Calculated properties

amorphous In-Ga oxide (In:Ga = 1:1), O atom (bonded to 3 Ga; 3.26 Å from the defect) at an O vacancy (charge 0; the missing O was bonded to 3 Ga; nearest metals Ga at 1.4 Å, Ga at 1.9 Å, Ga at 2.3 Å, In at 3.4 Å and Ga at 3.7 Å) | LAK on r2SCAN geometries (remark: such values missed their lab check; a learned potential made the glass) | C_Q(¹⁷O): 3.80 MHz
uncovered β-Ga2O3 (010) surface, ordered monolayer of the sulfonic acid C18H38O3S (R-SO3H → RSO3* + H*, R = octadecyl, H* on a surface anion), 2.91 molecules per nm², 2 per cell | rev-vdW-DF2 (remark: not checked against measurements; the uncoated surface has a lower, rebuilt form) | reaction energy per molecule relative to the uncoated surface and gas-phase molecules (negative = favorable): -4.28 eV | monolayer formation energy per unit area from the uncoated surface and the gas (negative if favourable): -12.4 eV/nm²
the gas-phase protolysis MoOCl3I + HI → MoOCl2I2 + HCl | transition-state theory with Eckart tunneling on r2SCAN-D4//ωB97X-D3(BJ) (remark: the same calculation in ωB97M-V missed its lab check on rates) | base-10 logarithm of the limiting high-pressure rate constant k_∞ in cm³ molecule⁻¹ s⁻¹ at 100 °C: -19.9 | base-10 logarithm of the limiting high-pressure rate constant k_∞ in cm³ molecule⁻¹ s⁻¹ at 200 °C: -18.7 | base-10 logarithm of the limiting high-pressure rate constant k_∞ in cm³ molecule⁻¹ s⁻¹ at 300 °C: -17.8 | base-10 logarithm of the limiting high-pressure rate constant k_∞ in cm³ molecule⁻¹ s⁻¹ at 400 °C: -17.2
clean (0001) surface of titanium, C atom (in C6H5CoO; bonded to H, 2 C and Co; one of 4 alike) of the adsorbed product of the step CoCp(CO)2 → Co(C5H5)(CO)* + CO*, coverage 0.84 per nm² | PBEsol ΔSCF on r2SCAN+rVV10 geometries (remark: its lab check passed, but had no case like this; the product may have lower forms) | C 1s binding energy (referenced to the Fermi level, calibrated to one measured line): 284.61 eV
vacuum-separated ZrO2 (001) slab containing 6 cation layers and constructed from the monoclinic structure (space group P21/c), 2×1 cell, bare, doped with 2 Gd for Zr and 1 O vacancy per 54 Å² cell, dopants in the middle layers | r2SCAN+rVV10 (remark: not checked against measurements; includes the doped film's leaving its phase) | mean effective co-ordination number of gadolinium: 6.9 | mean Gd–ligand bond length: 2.325 Å | average Bader charge of Gd: 2.12 e | minimum distance between gadolinium atoms: 6.25 Å | distance from the O vacancy to the nearest Gd atom: 2.30 Å | avg. bond-vector change (far from dopants): 0.29 Å
a-Ga-Zn-O (cation ratio Ga:Zn = 1:2), O atom (of a hydroxyl; neighbours Ga at 1.90 Å (which has 4 O), Zn at 2.04 Å (4 O), Zn at 2.26 Å (5 O); H at 1.011 Å; 1.01 Å from the defect) at interstitial H (charge +1; as a hydroxyl; nearest metals Zn at 2.3 Å, Zn at 2.5 Å, Ga at 2.6 Å, Zn at 2.8 Å and Zn at 2.9 Å) | r2SCAN ΔSCF (remark: a learned potential made the glass; without the cell's charged background, about 0.2 eV higher per unit of positive charge) | O 1s core-level binding energy shift relative to the O average in the defect-free film: 1.08 eV
low-cristobalite SiO2(101) (single-silanol coverage: 4.9 nm⁻²), band of the antisymmetric Hf-Cl stretch of Cl bonded to Hf (one mode per cell) at the reacting site before the step O-HfCl3* + MeOH → O-HfCl2(OMe)* + HCl (earlier: HfCl4 binds at O-H and loses Cl as HCl), 1.6 nm² cell | PBEsol | mean internuclear distance r of the bonds taking part in the stretch: 2.369 Å
polar orthorhombic HfO2 (space group Pca21, orthorhombic), Y-H pair (Y(Hf)–H(i)), charge -1, spin 1/2, about C1 symmetry, nucleus: O with 1 H at 1.53 Å, 2 Hf at 2.07 to 2.14 Å and 1 Y at 2.19 Å, 1.53 Å from the atom with the most spin | HSE06 (remark: this charge is never the stable one; the electron may be partly the host's own) | oxygen-17 hyperfine interaction tensor eigenvalue closest to zero: -83.5 MHz | intermediate-magnitude principal value of the ¹⁷O hyperfine tensor: -83.9 MHz | oxygen-17 hyperfine interaction tensor eigenvalue farthest from zero: -216 MHz | core spin-polarisation contribution to A_iso(¹⁷O): 36.6 MHz
α-Al2O3, Cl-Zn pair (Cl(O)–Zn(Al)), charge +1, spin 1/2, about C1 symmetry, nucleus: O with 3 Al at 1.87 to 2.03 Å, with the most spin | r2SCAN on HSE06 geometries (remark: in a test radical the isotropic part was over 25% off the all-electron value) | isotropic ¹⁷O HFCC: -89.3 MHz | ¹⁷O anisotropic hfi parameter (A∥ − a)/2: -104 MHz
amorphous phase of Al3O3N, reaction Al-N + H2 → Al-H + H-N of one molecule with one Al-N bond, at one 1.85 Å bond picked as typical, with the attacked Al bonded to 2 O and 2 N, and the leaving N to 4 Al at angles of 85°, 107° and 125° to the bond | r2SCAN+rVV10 (remark: not checked against measurements; a learned potential made the glass; the search is unsure in glasses with a metal) | relative energy ΔE of the reactant complex (free gas + empty glass = 0): 1.50 eV
amorphous In-Zn oxide (In:Zn = 1:5), Zn atom (bonded to 4 O at 1.90 to 2.07 Å), defect-free, quenched sample 5 | LAK on r2SCAN geometries (remark: such values missed their lab check; a learned potential made the glass) | ⁶⁷Zn NQCC (C_Q): 25.2 MHz
4H-SiC, F-vacancy pair (F(C)–V(C)), on the quasi-cubic site of C and the quasi-cubic site of C, net spin 1 μB at charge +2 and 0 μB at charge +1, in a metastable form at charge +1 | DD-r2SCAN (remark: such barriers missed their lab check, and real ones can be far lower) | nonradiative electron capture barrier in the Marcus approximation, charge state +2 before capture: 1.04 eV | ΔE_b for hole capture, q = +1 (classical, from potential energy curves along the configuration coordinate): 0.96 eV | hole capture barrier from Marcus theory (initial charge state +1): 0.45 eV
TiN (space group Fm-3m, cubic), ordered alloy with P substituting for 1 of 8 N atoms, neutral Ti8N7P cell of symmetry Fm-3m, in tension along [100], other stresses relaxed | RPBE (remark: not checked against measurements; earlier instabilities weren't tested; the pure host has one before its peak) | ideal tensile strength (ITS, first local maximum in true stress): 25.3 GPa | engineering strain corresponding to the ideal tensile strength: 13.7 % | change in ideal tensile strength relative to the pure host: -4.2 %
Si3H8* → SiH3SiH2* + SiH3* step on Si-terminated tetragonal-phase WSi2(112) at a CO pre-coverage of 9.6 nm⁻², 1.24 nm² cell | optB88-vdW//rev-vdW-DF2 (remark: the same calculation in rev-vdW-DF2 missed its lab check on clean surfaces' barriers; the surface itself rearranges; the layer rearranges into a lower form than its reference; the layer has a lower arrangement that the search missed; counts from the reactant's rearranged layer; the search may have missed a lower arrangement of the layer; may include a further rebuilding of the surface; the layer is metastable; a lower path may have been missed; no saddle, and the path may rise further) | barrier along the proposed path, relative to the adsorbed reactant: 2.77 eV
clean Ge(100)-p(2×2) with buckled dimers, C atom (bonded to H, 2 C and Ru; C-C 1.44 to 1.49 Å, C-Ru 2.22 Å; one of 2 alike) of intact adsorbed Ru(EtCp)2, coverage 0.78 per nm² | r2SCAN+rVV10 (remark: partly dissociated, with a bond stretched by over 18%) | C–H bond length: 1.08 Å | height h above the top non-H atom of the adsorbate-free slab: 0.2 Å
an N dangling bond (backed by three Ga) near the interface of Si3N4 on the polar faces of GaN, 0.8 Å into the GaN from interface 2, the N face, (000-1), of GaN against Si3N4, total charge 0, reaction: N• + H2 → N-H + H | HSE06 (remark: one path at one site in one model; not checked against measurements) | ΔE of reaction, isolated reactants to isolated products: -0.36 eV